formula & symmetry & case & method & remark & result \\
\hline
titanium disilicide & Fddd & native silicon interstitial, a < b < c axis setting & RPBE + transition-state theory with r2SCAN vibrations & the same calculation in r2SCAN missed its lab check on diffusion in compounds; the barrier is too low for transition-state theory & log₁₀ of the defect's own diffusivity parallel to a (cm²/s, not multiplied by defect concentration) at 300 °C -3.4 \\
Al$_2$O$_3$(0001) (α phase, clean surface) & - & ordered monolayer of the phosphonic acid C18H39O3P (R-PO(OH)2 → RPO3H* + H*, R = octadecyl, H* on a surface anion), 5.11 molecules per square nanometre, with 1 in the computational cell & rev-vdW-DF2 & this kind of calculation missed its lab check; such changes were mostly too negative; protons moved, so the layer isn't quite the equation's product; includes a rearrangement of the surface & work function shift relative to the uncoated surface, from the vacuum potential step in the absence of band bending -0.18 eV \\
bare Mo(110) surface & - & surface Mo atom (bonded to 10 Mo, and to C and Pt of the adsorbate; 0.1 Å above the adsorbate-free surface's top heavy atom; one of 2 alike) beside the adsorbed product of the step Pt(MeCp)Me3 → Pt(MeCp)Me2* + Me*, adsorption density 0.89 nm⁻² & RPBE ΔSCF on r2SCAN+rVV10 geometries & its lab check passed, but had no case like this; the product may have lower forms & Mo 3d5/2 core-level binding energy relative to E$_F$ (calibrated against one experimental peak) 227.87 eV; molybdenum 3d5/2 core-electron binding energy shift (ΔCEBE) from the same level in the substrate -0.03 eV \\
amorphous InGaZnO4 of low density (5.53 g/cm³) & - & Zn atom (bonded to 4 O; 3.04 Å from the defect) at interstitial H (charge -1; as a hydroxyl; nearest metals Ga at 2.4 Å, In at 2.6 Å, In at 2.8 Å, Ga at 2.8 Å and In at 2.8 Å) & LAK on r2SCAN geometries & such values missed their lab check; a learned potential made the glass; the structure isn't a minimum in HSE06; metals trap two of the electrons, and in HSE06 such forms are almost never as stable as charge +1; includes a lasting rearrangement of the glass & ⁶⁷Zn quadrupole coupling C_Q (eQV_zz/h) -22.0 MHz \\